DFT results

## Ga-Zn-O in the amorphous phase (Ga:Zn at. ratio 1:1), O atom (bonded to 3 Ga and 1 Zn; 3.79 Å from the defect) at interstitial H (charge +1; as a hydroxyl; nearest metals Ga at 2.3 Å, Zn at 2.4 Å, Zn at 2.5 Å, Ga at 2.7 Å and Ga at 2.8 Å)
r²SCAN results
remark: not checked against measurements; a learned potential made the glass; without the cell's charged background, about 0.2 eV higher per unit of positive charge; with the core hole its sign may differ
initial-state ΔBE(O 1s) vs. the O mean in the defect-free film: 0.46 eV
O 1s binding energy shift without final-state effects, relative to the same atom in the absence of the defect: 0.13 eV

## Ga-Zn-O in the amorphous phase (Ga:Zn at. ratio 1:5), O atom (bonded to 1 Ga and 3 Zn; 2.69 Å from the defect) at an O vacancy (charge +2; the missing O was bonded to 1 Ga and 2 Zn; nearest metals Ga at 2.4 Å, Zn at 2.7 Å, Zn at 2.7 Å, Zn at 2.7 Å and Zn at 2.8 Å)
r²SCAN results
remark: not checked against measurements; a learned potential made the glass; without the cell's charged background, about 0.2 eV higher per unit of positive charge; with the core hole its sign may differ
initial-state ΔBE(O 1s) vs. the O mean in the defect-free film: 0.49 eV
O 1s binding energy shift without final-state effects, relative to the same atom in the absence of the defect: 0.33 eV

## amorphous In-Ga-Zn oxide (In:Ga:Zn = 1:4:1), O atom (bonded to 3 Ga; 2.85 Å from the defect) at an O vacancy holding one H (charge +1; as H on metal; the missing O was bonded to 1 In and 3 Ga; nearest metals Ga at 1.9 Å, Ga at 2.1 Å, Ga at 2.5 Å, In at 2.5 Å and Ga at 3.2 Å)
r²SCAN results
remark: not checked against measurements; a learned potential made the glass; without the cell's charged background, about 0.2 eV higher per unit of positive charge; with the core hole its sign may differ
initial-state ΔBE(O 1s) vs. the O mean in the defect-free film: 0.07 eV
O 1s binding energy shift without final-state effects, relative to the same atom in the absence of the defect: 0.17 eV

## amorphous indium gallium zinc oxide with an atomic ratio of In:Ga:Zn = 3:2:1, O atom (bonded to 1 In, 1 Ga and 1 Zn; 3.24 Å from the defect) at an O vacancy (charge +2; the missing O was bonded to 2 In, 1 Ga and 1 Zn; nearest metals In at 2.5 Å, Zn at 2.5 Å, In at 2.6 Å, Ga at 3.1 Å and Ga at 3.1 Å)
r²SCAN results
remark: not checked against measurements; a learned potential made the glass; without the cell's charged background, about 0.2 eV higher per unit of positive charge; with the core hole its sign may differ
initial-state ΔBE(O 1s) vs. the O mean in the defect-free film: -0.54 eV
O 1s binding energy shift without final-state effects, relative to the same atom in the absence of the defect: -0.11 eV

## amorphous indium gallium zinc oxide with an atomic ratio of In:Ga:Zn = 2:1:3, O atom (bonded to 1 In, 1 Ga and 2 Zn; 3.61 Å from the defect) at interstitial H (charge -1; as H on metal; nearest metals In at 1.8 Å, Zn at 2.4 Å, Zn at 2.5 Å, In at 2.8 Å and Zn at 3.0 Å)
r²SCAN results
remark: not checked against measurements; a learned potential made the glass; usually not the lowest form at this charge; without the cell's charged background, about 0.2 eV higher per unit of positive charge; with the core hole its sign may differ
initial-state ΔBE(O 1s) vs. the O mean in the defect-free film: 0.75 eV
O 1s binding energy shift without final-state effects, relative to the same atom in the absence of the defect: 0.03 eV

## low-density a-InGaZnO4 (ρ = 4.75 g/cm³), O atom (bonded to 1 In, 1 Ga and 1 Zn; 2.72 Å from the defect) at interstitial H (charge +1; as a hydroxyl; nearest metals Ga at 2.4 Å, Zn at 2.6 Å, In at 2.7 Å, Ga at 3.2 Å and Zn at 3.3 Å)
r²SCAN results
remark: not checked against measurements; a learned potential made the glass; includes a lasting rearrangement of the glass; without the cell's charged background, about 0.2 eV higher per unit of positive charge; with the core hole its sign may differ
initial-state ΔBE(O 1s) vs. the O mean in the defect-free film: 0.17 eV
O 1s binding energy shift without final-state effects, relative to the same atom in the absence of the defect: -0.20 eV

## amorphous indium gallium zinc oxide with an atomic ratio of In:Ga:Zn = 1:3:6, O atom (bonded to 1 Ga and 3 Zn; 3.50 Å from the defect) at an O vacancy (charge +2; the missing O was bonded to 4 Zn; nearest metals Zn at 2.4 Å, Zn at 2.8 Å, Zn at 3.0 Å, Zn at 3.1 Å and Ga at 3.6 Å)
r²SCAN results
remark: not checked against measurements; a learned potential made the glass; includes a lasting rearrangement of the glass; without the cell's charged background, about 0.2 eV higher per unit of positive charge; with the core hole its sign may differ
initial-state ΔBE(O 1s) vs. the O mean in the defect-free film: 0.91 eV
O 1s binding energy shift without final-state effects, relative to the same atom in the absence of the defect: 0.48 eV

## amorphous form of Ga2O3, O atom (bonded to 3 Ga; 3.75 Å from the defect) at interstitial H (charge -1; as H on metal; nearest metals Ga at 1.5 Å, Ga at 2.4 Å, Ga at 3.1 Å, Ga at 3.2 Å and Ga at 3.3 Å)
r²SCAN results
remark: not checked against measurements; a learned potential made the glass; usually not the lowest form at this charge; without the cell's charged background, about 0.2 eV higher per unit of positive charge; with the core hole its sign may differ
initial-state ΔBE(O 1s) vs. the O mean in the defect-free film: 0.12 eV
O 1s binding energy shift without final-state effects, relative to the same atom in the absence of the defect: -0.32 eV

## Ga-Zn-O in the amorphous phase (Ga:Zn at. ratio 1:2), O atom (bonded to 1 Ga and 3 Zn; to 1 Ga and 2 Zn without the defect; 2.82 Å from the defect) at an O vacancy holding two H (charge 0; as two H on metals; the missing O was bonded to 1 Ga and 3 Zn; nearest metals Ga at 1.8 Å, Zn at 2.1 Å, Zn at 2.2 Å, Zn at 3.1 Å and Zn at 3.2 Å)
r²SCAN results
remark: not checked against measurements; a learned potential made the glass; includes a lasting rearrangement of the glass; with the core hole its sign may differ
initial-state ΔBE(O 1s) vs. the O mean in the defect-free film: 0.35 eV
O 1s binding energy shift without final-state effects, relative to the same atom in the absence of the defect: 0.09 eV

## Ga-Zn-O in the amorphous phase (Ga:Zn at. ratio 2:1), O atom (of a hydroxyl; neighbours Ga at 1.89 Å (which has 4 O), Zn at 2.07 Å (4 O); H at 0.968 Å; 0.97 Å from the defect) at interstitial H (charge -1; as a hydroxyl; nearest metals Ga at 2.4 Å, Zn at 2.6 Å, Zn at 2.7 Å, Zn at 3.1 Å and Ga at 3.2 Å)
r²SCAN results
remark: not checked against measurements; a learned potential made the glass; metals trap two of the electrons; without the cell's charged background, about 0.2 eV higher per unit of positive charge; with the core hole its sign may differ
initial-state ΔBE(O 1s) vs. the O mean in the defect-free film: 0.72 eV
O 1s binding energy shift without final-state effects, relative to the same atom in the absence of the defect: 1.16 eV

## In-Zn-O in the amorphous phase (In:Zn at. ratio 2:1), O atom (bonded to 4 In; 3.80 Å from the defect) at an O vacancy holding one H (charge -1; as H on metal; the missing O was bonded to 2 In and 2 Zn; nearest metals Zn at 1.8 Å, In at 1.8 Å, Zn at 2.3 Å, In at 2.3 Å and Zn at 3.3 Å)
r²SCAN results
remark: not checked against measurements; a learned potential made the glass; the structure isn't a minimum in HSE06; it may ionize in a larger cell; metals trap two of the electrons, and in HSE06 such forms are almost never as stable as charge +1; without the cell's charged background, about 0.2 eV higher per unit of positive charge; with the core hole its sign may differ
initial-state ΔBE(O 1s) vs. the O mean in the defect-free film: 0.20 eV
O 1s binding energy shift without final-state effects, relative to the same atom in the absence of the defect: -0.16 eV

## In-Ga-O in the amorphous phase (In:Ga at. ratio 1:2), O atom (bonded to 1 In and 1 Ga; 2.58 Å from the defect) at interstitial H (charge -1; as H on metal; nearest metals In at 1.9 Å, In at 2.0 Å, Ga at 3.2 Å, Ga at 3.2 Å and In at 3.5 Å)
r²SCAN results
remark: not checked against measurements; a learned potential made the glass; usually not the lowest form at this charge; includes a lasting rearrangement of the glass; without the cell's charged background, about 0.2 eV higher per unit of positive charge; with the core hole its sign may differ
initial-state ΔBE(O 1s) vs. the O mean in the defect-free film: -0.95 eV
O 1s binding energy shift without final-state effects, relative to the same atom in the absence of the defect: 0.01 eV

## In-Zn-O in the amorphous phase (In:Zn at. ratio 1:2), O atom (bonded to 3 In and 1 Zn; 3.85 Å from the defect) at an O vacancy holding two H (charge +2; as one H on metal and a hydroxyl; the missing O was bonded to 1 In and 3 Zn; nearest metals Zn at 1.7 Å, In at 1.9 Å, Zn at 2.2 Å, Zn at 2.7 Å and In at 3.3 Å)
r²SCAN results
remark: not checked against measurements; a learned potential made the glass; without the cell's charged background, about 0.2 eV higher per unit of positive charge; with the core hole its sign may differ
initial-state ΔBE(O 1s) vs. the O mean in the defect-free film: -0.08 eV
O 1s binding energy shift without final-state effects, relative to the same atom in the absence of the defect: 0.10 eV

## amorphous indium gallium zinc oxide with an atomic ratio of In:Ga:Zn = 3:1:1, O atom (bonded to 2 Ga and 1 Zn; 2.70 Å from the defect) at interstitial H (charge -1; as a hydroxyl; nearest metals Ga at 2.4 Å, Ga at 2.4 Å, In at 3.0 Å, In at 3.0 Å and Zn at 3.3 Å)
r²SCAN results
remark: not checked against measurements; a learned potential made the glass; metals trap two of the electrons, and in HSE06 such forms are almost never as stable as charge +1; includes a lasting rearrangement of the glass; without the cell's charged background, about 0.2 eV higher per unit of positive charge; with the core hole its sign may differ
initial-state ΔBE(O 1s) vs. the O mean in the defect-free film: -0.07 eV
O 1s binding energy shift without final-state effects, relative to the same atom in the absence of the defect: -0.37 eV

## amorphous indium gallium zinc oxide with an atomic ratio of In:Ga:Zn = 10:1:1, O atom (bonded to 2 In and 1 Ga; 3.57 Å from the defect) at interstitial H (charge +1; as a hydroxyl; nearest metals In at 2.5 Å, In at 2.6 Å, In at 2.6 Å, In at 2.7 Å and In at 3.2 Å)
r²SCAN results
remark: not checked against measurements; a learned potential made the glass; without the cell's charged background, about 0.2 eV higher per unit of positive charge; with the core hole its sign may differ
initial-state ΔBE(O 1s) vs. the O mean in the defect-free film: 0.30 eV
O 1s binding energy shift without final-state effects, relative to the same atom in the absence of the defect: 0.28 eV

## amorphous indium gallium zinc oxide with an atomic ratio of In:Ga:Zn = 4:1:1, O atom (bonded to 2 In and 1 Ga; 2.73 Å from the defect) at interstitial H (charge +1; as a hydroxyl; nearest metals Zn at 2.5 Å, In at 2.6 Å, In at 2.6 Å, In at 3.3 Å and Zn at 3.4 Å)
r²SCAN results
remark: not checked against measurements; a learned potential made the glass; without the cell's charged background, about 0.2 eV higher per unit of positive charge; with the core hole its sign may differ
initial-state ΔBE(O 1s) vs. the O mean in the defect-free film: -0.17 eV
O 1s binding energy shift without final-state effects, relative to the same atom in the absence of the defect: -0.09 eV

## amorphous indium gallium zinc oxide with an atomic ratio of In:Ga:Zn = 2:3:1, O atom (bonded to 1 In and 2 Ga; to 3 Ga without the defect; 2.80 Å from the defect) at an O vacancy (charge +2; the missing O was bonded to 1 In and 2 Ga; nearest metals Ga at 2.0 Å, In at 2.0 Å, Ga at 3.0 Å, Ga at 3.1 Å and Ga at 3.5 Å)
r²SCAN results
remark: not checked against measurements; a learned potential made the glass; without the cell's charged background, about 0.2 eV higher per unit of positive charge; with the core hole its sign may differ
initial-state ΔBE(O 1s) vs. the O mean in the defect-free film: 0.73 eV
O 1s binding energy shift without final-state effects, relative to the same atom in the absence of the defect: 0.19 eV

## In-Ga-O in the amorphous phase (In:Ga at. ratio 1:5), O atom (of a hydroxyl; neighbours Ga at 1.91 Å (which has 5 O), Ga at 1.96 Å (5 O); H at 0.986 Å; 0.99 Å from the defect) at interstitial H (charge -1; as a hydroxyl; nearest metals Ga at 2.4 Å, Ga at 2.5 Å, Ga at 2.5 Å, Ga at 2.7 Å and Ga at 2.8 Å)
r²SCAN results
remark: not checked against measurements; a learned potential made the glass; metals trap two of the electrons, and in HSE06 such forms are almost never as stable as charge +1; without the cell's charged background, about 0.2 eV higher per unit of positive charge; with the core hole its sign may differ
initial-state ΔBE(O 1s) vs. the O mean in the defect-free film: 0.69 eV
O 1s binding energy shift without final-state effects, relative to the same atom in the absence of the defect: 0.92 eV

## In-Zn-O in the amorphous phase (In:Zn at. ratio 1:5), O atom (bonded to 4 Zn; 3.16 Å from the defect) at an O vacancy holding one H (charge -1; as H on metal; the missing O was bonded to 1 In and 3 Zn; nearest metals Zn at 1.6 Å, Zn at 1.9 Å, In at 2.1 Å, Zn at 2.5 Å and Zn at 3.1 Å)
r²SCAN results
remark: not checked against measurements; a learned potential made the glass; it may ionize in a larger cell; metals trap two of the electrons, and in HSE06 such forms are almost never as stable as charge +1; without the cell's charged background, about 0.2 eV higher per unit of positive charge; with the core hole its sign may differ
initial-state ΔBE(O 1s) vs. the O mean in the defect-free film: 0.01 eV
O 1s binding energy shift without final-state effects, relative to the same atom in the absence of the defect: -0.01 eV

## amorphous indium gallium zinc oxide with an atomic ratio of In:Ga:Zn = 5:1:6, O atom (bonded to 1 Ga and 2 Zn; 3.52 Å from the defect) at interstitial H (charge +1; as a hydroxyl; nearest metals Zn at 2.5 Å, Zn at 2.5 Å, Zn at 2.5 Å, Zn at 2.6 Å and Zn at 2.8 Å)
r²SCAN results
remark: not checked against measurements; a learned potential made the glass; includes a lasting rearrangement of the glass; without the cell's charged background, about 0.2 eV higher per unit of positive charge; with the core hole its sign may differ
initial-state ΔBE(O 1s) vs. the O mean in the defect-free film: -0.01 eV
O 1s binding energy shift without final-state effects, relative to the same atom in the absence of the defect: -0.01 eV

## In-Zn-O in the amorphous phase (In:Zn at. ratio 1:1), O atom (bonded to 4 In; 3.37 Å from the defect) at interstitial H (charge -1; as a hydroxyl; nearest metals In at 2.6 Å, Zn at 2.6 Å, In at 2.6 Å, In at 2.9 Å and Zn at 2.9 Å)
r²SCAN results
remark: not checked against measurements; a learned potential made the glass; metals trap two of the electrons, and in HSE06 such forms are almost never as stable as charge +1; includes a lasting rearrangement of the glass; without the cell's charged background, about 0.2 eV higher per unit of positive charge; with the core hole its sign may differ
initial-state ΔBE(O 1s) vs. the O mean in the defect-free film: -0.18 eV
O 1s binding energy shift without final-state effects, relative to the same atom in the absence of the defect: -0.06 eV

## amorphous indium gallium zinc oxide with an atomic ratio of In:Ga:Zn = 1:2:1, O atom (of a hydroxyl; neighbours In at 2.16 Å (which has 5 O), In at 2.24 Å (5 O), In at 2.65 Å (5 O); H at 0.974 Å; 0.97 Å from the defect) at an O vacancy holding two H (charge +2; as one H on metal and a hydroxyl; the missing O was bonded to 2 In, 1 Ga and 1 Zn; nearest metals Zn at 2.0 Å, In at 2.2 Å, In at 2.3 Å, Ga at 2.5 Å and In at 3.4 Å)
r²SCAN results
remark: not checked against measurements; a learned potential made the glass; without the cell's charged background, about 0.2 eV higher per unit of positive charge; with the core hole its sign may differ
initial-state ΔBE(O 1s) vs. the O mean in the defect-free film: 1.45 eV
O 1s binding energy shift without final-state effects, relative to the same atom in the absence of the defect: 2.02 eV

## amorphous indium gallium zinc oxide with an atomic ratio of In:Ga:Zn = 1:1:4, O atom (bonded to 2 Ga and 1 Zn; 3.15 Å from the defect) at interstitial H (charge -1; as a hydroxyl; nearest metals Zn at 2.3 Å, Zn at 2.7 Å, Zn at 2.7 Å, Ga at 2.8 Å and In at 2.8 Å)
r²SCAN results
remark: not checked against measurements; a learned potential made the glass; metals trap two of the electrons, and in HSE06 such forms are almost never as stable as charge +1; includes a lasting rearrangement of the glass; without the cell's charged background, about 0.2 eV higher per unit of positive charge; with the core hole its sign may differ
initial-state ΔBE(O 1s) vs. the O mean in the defect-free film: 0.37 eV
O 1s binding energy shift without final-state effects, relative to the same atom in the absence of the defect: 0.02 eV